{"formula": "amorphous InGaZnO4 of low density (5.24 g/cm³)", "case": "O atom (bonded to 3 Ga; 2.33 Å from the defect) at interstitial H (charge +1; as a hydroxyl; nearest metals Ga at 2.4 Å, Ga at 2.5 Å, Ga at 2.5 Å, Ga at 2.6 Å and Zn at 2.8 Å)", "xc": "HSE06 on r2SCAN geometries", "remark": "such values missed their lab check; a learned potential made the glass", "quadrupole coupling C_Q of ¹⁷O [MHz]": 6.32}